DFT results

Q: What does HSE give for In$_{2}$GaTe$_{2}$Se(100) surface (Imm2, No. 44) (8.4 Å film)?
A: The density of states N(E) averaged over approximately E$_{F}$ ± 0.2 eV is 0.346 states/eV per atom.

Task: estimate the r²SCAN result for InAl$_{3}$P$_{3}$Sb (R3m, No. 160).
Answer: average volume per atom 24 Å3/atom

Task: estimate the v2-sregTM result for a (100) film of ZrNb2C2 (about 10 Å thick (on the ordered crystal's own axes)).
Answer: vacuum work function 3.5 eV

Q: What does HSE give for MgZnSnHgTe$_{4}$ (C2, No. 5) (remark: doubtful: it includes the strain energy of another functional's geometry)?
A: The mixing energy relative to MgZnHg$_{2}$Te$_{4}$ and MgZnSn$_{2}$Te$_{4}$ in the I$\bar{4}$2m structure is 11.58 meV/atom.

Q: What does HISS give for MnRuCoGa(110) surface (F$\bar{4}$3m, No. 216) (4.1 Å film)?
A: The vacuum work function is 4.1 eV.

Q: What does r²SCAN+rVV10 give for TaMn$_{4}$Al$_{3}$(110) surface (P4/mmm, No. 123) (10.6 Å film)?
A: The density of states N(E) averaged over approximately E$_{F}$ ± 0.2 eV is 0.562 states/eV per atom, the DOS spin polarization near E$_{F}$ is -37.67 % and the max. atomic spin moment m$_{s}$ is 3.913 μ_B.

Task: estimate the GGA-PBEsol result for the (100) surface of SrAuZn3 (I4mm) (8.5 Å film).
Answer: surface energy γ 0.9 J m-2

Q: What does LDA give for Mn at the Bi position ($\mathrm{Mn_{Bi}}$) (5-fold site) in Ba$_{2}$Ag$_{4}$Bi$_{3}$Sb (C222, No. 21) (1 in 9)?
A: The density of states N(E) averaged over approximately E$_{F}$ ± 0.4 eV is 0.354 states/eV per atom, the DOS spin polarization near E$_{F}$ is -10.72 %, the total spin magnetic moment of the cell is 4.695 μ_B and the max. atomic spin moment m$_{s}$ is 4.301 μ_B.

Q: What does PBEsol+DMFT give for a neutral missing W atom ($\mathrm{Va_{W}}$) (site 2 of 4) in TiVW$_{4}$N$_{6}$ (Pm, No. 6) (24-atom cell)?
A: The largest local d moment surviving at long times in the paramagnet is 0.131 μ_B and the highest instantaneous on-site magnetic moment of the d electrons is 1.707 μ_B.

Task: estimate the BEEF-vdW result for W$_{2}$S$_{3}$Te (P2/m, No. 10).
Answer: directionally averaged hole effective mass (harmonic mean) 1.080 m_0

Q: What does GGA-PBEsol give for a neutral H interstitial ($\mathrm{H_{i}}$) in Nb$_{2}$IrRh (P4/mmm, No. 123) (32-atom cell)?
A: The density of states N(E) averaged over approximately E$_{F}$ ± 0.4 eV is 0.778 states/eV per atom.

Task: estimate the GGA-PBEsol result for a neutral H interstitial ($\mathrm{H_{i}}$) in CrCo$_{3}$ (P6$_{3}$/mmc, No. 194) (24-atom cell, Co-rich) (remark: doubtful).
Answer: E$_{form}$ 0.1 eV